Computed values

| crystal | space group | case | theory | remark | isotropic ¹⁴N hyperfine coupling a [MHz] | axial ¹⁴N hyperfine coupling b (A∥ = a + 2b) [MHz] |
|---|---|---|---|---|---|---|
| wurtzite AlN | P63mc | Ga on Al's site next to Li on Al's site, charge -1, spin 1/2, about Cs symmetry, nucleus: N with 3 Al at 1.82 to 1.85 Å and 1 Li at 1.95 Å, 3.31 Å from the atom with the most spin, mean of 2 alike | r2SCAN on HSE06 geometries | in a test radical the isotropic part was over 25% off the all-electron value | 4.38 | 2.64 |